GGA-PBEsol run on Al3Ag, (111) slab, slab thickness of about 9 Å (remark: doubtful) finished: near-Fermi-level density of states (DOS, window half-width ≈ 0.2 eV) = 0.359 states/eV per atom
GGA-PBEsol run on trigonal GeSi2C2Sn(11-20) (P3m1), film thickness 7.0 Å finished: near-Fermi-level density of states (DOS, window half-width ≈ 0.2 eV) = 0.417 states/eV per atom
PW91 run on FeB-type TiSi (Pnma), (100) surface, 16.3 Å film finished: near-Fermi-level density of states (DOS, window half-width ≈ 0.2 eV) = 0.496 states/eV per atom
GGA-PBE run on orthorhombic VWC(100) (Pmn21), film thickness 4.4 Å finished: near-Fermi-level density of states (DOS, window half-width ≈ 0.2 eV) = 1.152 states/eV per atom
MS2 run on orthorhombic ordered Sn0.5Ge0.5(100) (Fmmm), film thickness 5.5 Å (remark: doubtful) finished: near-Fermi-level density of states (DOS, window half-width ≈ 0.2 eV) = 0.445 states/eV per atom
GGA-PBEsol run on rhombohedral MgAl7(11-20) (R-3m), film thickness 4.3 Å finished: near-Fermi-level density of states (DOS, window half-width ≈ 0.2 eV) = 0.466 states/eV per atom
LDA+SOC run on bcc indium(001), film thickness 9.3 Å (remark: doubtful) finished: near-Fermi-level density of states (DOS, window half-width ≈ 0.2 eV) = 0.484 states/eV per atom
GGA-PBE run on InPbTe2 (R-3m), (11-20) surface, 6.8 Å film (remark: doubtful) finished: near-Fermi-level density of states (DOS, window half-width ≈ 0.2 eV) = 0.355 states/eV per atom
GGA-PBEsol run on tetragonal W2Ni(100) (I4/mmm), film thickness 8.0 Å finished: near-Fermi-level density of states (DOS, window half-width ≈ 0.2 eV) = 0.874 states/eV per atom
LDA (VWN) run on tetragonal RuPd4AlI2 (I4/mmm), 2D form, 2-layer finished: near-Fermi-level density of states (DOS, window half-width ≈ 0.2 eV) = 0.866 states/eV per atom
GGA-PBE run on WIrO4 (Cmmm), (100) surface, 6.6 Å film finished: near-Fermi-level density of states (DOS, window half-width ≈ 0.2 eV) = 0.552 states/eV per atom
GGA-PBEsol run on platinum dialuminide, (110) slab, ~8 Å thick, outermost Al replaced by Ni finished: near-Fermi-level density of states (DOS, window half-width ≈ 0.2 eV) = 0.702 states/eV per atom
GGA-PBE run on monoclinic Ni5Ag2(100) (C2/m), film thickness 10.2 Å finished: near-Fermi-level density of states (DOS, window half-width ≈ 0.2 eV) = 1.338 states/eV per atom, spin polarization around the Fermi energy = -69.69 %, maximum spin magnetic moment on a single atom = 0.723 Bohr magnetons
vdW-DF-cx run on Ru2Ir (C2/m), (001) surface, 18.7 Å film finished: near-Fermi-level density of states (DOS, window half-width ≈ 0.2 eV) = 1.017 states/eV per atom
GGA-PBEsol run on delta′-niobium nitride (P63/mmc) finished: near-Fermi-level density of states (DOS, window half-width ≈ 0.2 eV) = 0.210 states/eV per atom, average Fermi velocity = 4.531 10⁵ m/s
GGA-PBE run on 3R-tantalum disulfide (R3m), 2D form, 5-layer finished: near-Fermi-level density of states (DOS, window half-width ≈ 0.2 eV) = 0.725 states/eV per atom